[ωB97X-D3(BJ)] gaseous C2F5CN⁻, doublet, much stretched, anion of: pentafluoropropionitrile: minimum internuclear distance r_min(C–F) = 1.338 angstrom, shortest C-C distance = 1.400 Å, minimum internuclear distance r_min(C–N) = 1.162 angstrom
[ωB97X-D3(BJ)] gaseous CF3OO⁺, triplet, in loosely held pieces, cation of: trifluoromethylperoxyl radical: minimum internuclear distance r_min(C–F) = 1.238 angstrom, minimum internuclear distance r_min(C–O) = 2.462 angstrom, interatomic distance d(O-O) = 1.195 angstrom
[ωB97X-D3(BJ)] gaseous CF3SO3H⁻, doublet, in loosely held pieces, anion of: trifluoromethanesulfonic acid: minimum internuclear distance r_min(C–F) = 1.335 angstrom, carbon–sulfur distance = 1.814 angstrom, minimum internuclear distance r_min(S–O) = 1.442 angstrom, minimum internuclear distance r_min(O–H) = 1.576 angstrom
[ωB97X-D3(BJ)] gaseous CF3CH2CF3⁻, doublet, rearranged, anion of: 1,1,1,3,3,3-hexafluoropropane (remark: the ion is at best metastable): minimum internuclear distance r_min(C–F) = 1.359 angstrom, shortest C-C distance = 1.443 Å, minimum internuclear distance r_min(C–H) = 1.095 angstrom
[ωB97X-D3(BJ)] gaseous c-C3F6O⁺, doublet, rearranged, cation of: hexafluoropropylene oxide: minimum internuclear distance r_min(C–F) = 1.251 angstrom, shortest C-C distance = 1.543 Å, minimum internuclear distance r_min(C–O) = 1.248 angstrom